According to hybrid DFT (HSE06), the (010) surface of Ag2In (space group Pnma) (8.4 Å film) has a workfunction of 4.11 eV.

According to DFT (r2SCAN), MnMgRbCsF<sub>6</sub> (space group Pmmm, orthorhombic) has a net magnetic moment μ of 0.50 μB per atom.

According to DFT-LDA, S substituting for Te (site 2 of 4) in GeBi4Te7 (space group P-3m1) (1 in 21) (remark: doubtful: it includes the strain energy of another functional's geometry) has a ΔE<sub>sub</sub> of -0.17 eV.

According to hybrid DFT (HSE06), a (110)-oriented surface of SnPb<sub>3</sub>Se<sub>3</sub>Te (space group P4mm, tetragonal) (6.3 Å thick) has a computed lowest direct band-gap energy E<sub>dir</sub> of 1.169 eV.

According to DFT (PBEsol), a Sn-for-In substitution in a sheet of InS (1 out of 18) (remark: doubtful) has a total spin magnetic moment of the cell of 0.500 μ_B and a largest local spin magnetic moment μ<sub>spin</sub> of 0.066 μ_B.

At the DFT (PBEsol) level, a neutral Sr-site vacancy in SnMnSr (space group P4/nmm, tetragonal) (24 atoms per supercell) shows a largest local spin magnetic moment μ<sub>spin</sub> of 3.726 μ_B.

According to hybrid DFT (HSE06), W substituting for Nb in NbCo4Ni (space group F-43m) (1 in 4) (remark: doubtful: it includes the strain energy of another functional's geometry) has a ΔE<sub>sub</sub> of 0.64 eV.

According to r²SCAN+D3(BJ), Sn<sub>6</sub>CuAu<sub>7</sub>Pd<sub>2</sub> (space group Pm, monoclinic) has a formation energy of -0.13 eV atom⁻¹.

At the vdW-DF3-opt1 level, a (001)-oriented surface of AlNi<sub>2</sub>P (space group P2<sub>1</sub>/c, monoclinic) (7.8 Å thick) shows a workfunction of 4.78 eV.

At the DFT (PBEsol) level, neutral Rh on the Ge site in Ga<sub>2</sub>Rh<sub>2</sub>Ge (space group P-3m1, trigonal) (30 atoms per supercell) shows an average DOS within approximately ±0.4 eV of the Fermi level of 0.554 states/eV per atom.

At the DFT (PBEsol) level, a neutral Sb-site vacancy (site 1 of 2) in Al<sub>2</sub>Ga<sub>2</sub>As<sub>3</sub>Sb (space group Cm, monoclinic) (48 atoms per supercell) shows a computed energy gap between occupied and unoccupied states of 0.000 eV.

At the MS0 level, InSbO<sub>3</sub> (space group R-3, rhombohedral) (remark: doubtful: it includes the strain energy of another functional's geometry) shows a formation energy of -1.52 eV atom⁻¹.

At the hybrid DFT (HSE06) level, an Au-for-Ag substitution in Ag<sub>2</sub>Pd<sub>7</sub>Sr<sub>3</sub> (space group C2/m, monoclinic) (1 out of 6) shows an average DOS within approximately ±0.4 eV of the Fermi level of 0.235 states/eV per atom.

At the vdW-DF3-opt2 level, a Ni-for-Ag substitution in AgAu<sub>6</sub> (space group P4/mmm, tetragonal) (1 out of 4) shows an average DOS within approximately ±0.4 eV of the Fermi level of 0.314 states/eV per atom.

At the TM level, neutral Pt on the Al site in Al<sub>2</sub>CuPt (space group Fm-3m, cubic) (32 atoms per supercell) shows an average DOS within approximately ±0.4 eV of the Fermi level of 0.265 states/eV per atom.

According to hybrid DFT (HSE06), a P-for-Si substitution (next to 2 Ge and 2 Si) in ordered Si<sub>0.5</sub>Ge<sub>0.25</sub>Sn<sub>0.25</sub> (space group I2<sub>1</sub>2<sub>1</sub>2<sub>1</sub>, orthorhombic) (1 out of 16) has a computed largest energy gap near the Fermi level of 0.344 eV and a computed energy gap between occupied and unoccupied states of 0.000 eV.